formula  symmetry  case  theory  calculated largest energy gap near the Fermi level [eV]  calculated gap between the highest occupied and lowest unoccupied levels [eV]
ordered GaTe0.375S0.625  P1  Se_S (site 4 of 5), 1 out of 10  rVV10  0.239  0.239